Simulation summary

When a (11-20) slab of AsO6PbSb (space group P312) (t_film = 10.4 Å) is calculated with r²SCAN (remark: doubtful: it includes the strain energy of another functional's geometry), the γ_surf is 0.93 J m-2. When a freestanding sheet of HfPtS4 (space group P2/m) (2-layer stack) is calculated with DFT-LDA, the VBM depth below vacuum is 6.30 eV. We ran PET-OMAD-S (machine-learned potential) on GeMg6SiSn (space group Imm2) and found that its formation enthalpy is -0.21 eV per atom. We ran r²SCAN on a (100) slab of Ge2HfSi2Ti (space group C2) (t_film = 4.4 Å) and found that its calculated band gap Eg is 0.00 eV. We ran GGA-PBE on a (010) slab of MgSb2 (space group P21/m) (t_film = 8.1 Å) (remark: doubtful: it includes the strain energy of another functional's geometry) and found that its γ_surf is 0.32 J m-2. When a (10-10) slab of wurtzite indium antimonide (space group P63mc) (t_film = 15.9 Å) is calculated with WC, the conduction band minimum below the vacuum level is 3.98 eV. When InSb (zincblende, F-43m) is measured, the electron affinity is 4.59 eV (298 K). We ran GGA-PBEsol on a (10-10) slab of AuCu3Sn4 (space group P-3m1) (t_film = 3.6 Å) and found that its avg. NN distance rNN is 2.569 Å, its film thickness measured between the outermost atomic centers is 2.066 Å and its minimum nearest-neighbour distance is 2.514 Å. We ran GGA-PBE on a (11-20) slab of FeMnTe2 (space group P-3m1) (t_film = 4.1 Å) and found that its avg. NN distance rNN is 2.679 Å, its film thickness measured between the outermost atomic centers is 3.174 Å and its minimum nearest-neighbour distance is 2.671 Å. We ran GGA-PBE on a substitutional Se impurity at the Br site (SeBr) in potassium tetrabromoplatinate(II) (space group P4/mmm) (with 6.25% selenium and +2.4% equibiaxial strain parallel to (001) in the ordered crystal's frame) and found that its M_tot per cell is 1 Bohr magnetons and its largest atomic spin magnetic moment is 0.271 Bohr magnetons. We ran rVV10 on a freestanding sheet of lead(II) oxide (space group P4/nmm) (3-layer stack) and found that its VBM depth below vacuum is 4.39 eV. When Fe6SnGe2Si3 (space group P3m1) is calculated with PET-OMat-S (machine-learned potential), the formation enthalpy is -0.19 eV per atom. We ran GGA-PBE on a freestanding sheet of MoSe4W (space group Pmma) (1-layer) and found that its VBM depth below vacuum is 5.14 eV. When AsPS6Zr (space group Pm) is calculated with r²SCAN, the average ε∞ is 5.875 and the isotropically averaged refractive index n(λ → ∞) is 2.424. When a (100) slab of GeN2OSi (space group P21) (t_film = 9.5 Å) is calculated with HSE06@PBE, the conduction band minimum below the vacuum level is 3.12 eV. We ran r2SCAN+SOC on a neutral W-on-Ti antisite (WTi) in CN2TiW2 (space group P-6m2) (24-atom supercell) and found that its N(E) within ~0.4 eV of EF is 0.138 states/eV per atom. When the (100) surface of Y2ScInN4 (space group I4/mmm) (4.8 Å film) is calculated with DFT-LDA (remark: doubtful: it includes the strain energy of another functional's geometry), the γ_surf is 1.21 J m-2.